The reaction O-H* + GeH4 → O-GeH3* + H2 on amorphous SiO2 with 4.1×10¹⁴ OH/cm² (1.45 nm² surface unit cell, gas-phase pressure of 10 Pa) was studied in transition-state theory on rev-vdW-DF2//r²SCAN+rVV10 (remark: this method missed its lab check on sticking probabilities; one patch of a glass that a learned potential made; the adsorbed and transition states count from slightly different forms of the surface; the slab has a lower form), where its log10 of the site-normalized net reaction rate in s⁻¹ at 150 °C, with competing channels neglected equals -14.6, its log10 of the site-normalized net reaction rate in s⁻¹ at 250 °C, with competing channels neglected equals -11.6, its log10 of the site-normalized net reaction rate in s⁻¹ at 350 °C, with competing channels neglected equals -9.5 and its log10 of the site-normalized net reaction rate in s⁻¹ at 450 °C, with competing channels neglected equals -8.0.
The reaction CH3O3S* + H2O → MeSO3H + OH* at a full inhibitor layer of methanesulfonic acid (bound by MeSO3H + NH2* → CH3SO3* + NH3; 3.4 per nm²) on amorphous Si3N4 with surface densities of 4.3 NH2 and 4.3 NH per nm² (1.16 nm² surface unit cell, gas-phase pressure of 10 Pa) was studied in transition-state theory on HSE06-D3(BJ)//r²SCAN+rVV10 (remark: r2SCAN+rVV10 missed its lab check on layers' densities and losses; its edge-sharing tetrahedra may be unusually reactive; one patch of a glass that a learned potential made; the loss may only thin the layer; the slab has a lower form), where its log10 of the site-normalized net reaction rate in s⁻¹ at 150 °C, with competing channels neglected equals -14.3, its log10 of the site-normalized net reaction rate in s⁻¹ at 250 °C, with competing channels neglected equals -11.5, its log10 of the site-normalized net reaction rate in s⁻¹ at 350 °C, with competing channels neglected equals -9.5 and its log10 of the site-normalized net reaction rate in s⁻¹ at 450 °C, with competing channels neglected equals -8.1.
The reaction Ti(NMe2)4 → C8H23N4Ti* + H* (by C-H scission; Ti(NMe2)4 = tetrakis(dimethylamido)titanium) on bare Ru(0001) (1.01 nm² cell, gas at 10 Pa) was studied in transition-state theory on optB88-vdW//r²SCAN+rVV10 (remark: r2SCAN+rVV10 missed its lab check on sticking probabilities; crowded by its periodic images), where its log10 of the site-normalized net reaction rate in s⁻¹ at 150 °C, with competing channels neglected equals 4.2, its log10 of the site-normalized net reaction rate in s⁻¹ at 250 °C, with competing channels neglected equals 4.2, its log10 of the site-normalized net reaction rate in s⁻¹ at 350 °C, with competing channels neglected equals 4.1 and its log10 of the site-normalized net reaction rate in s⁻¹ at 450 °C, with competing channels neglected equals 4.1.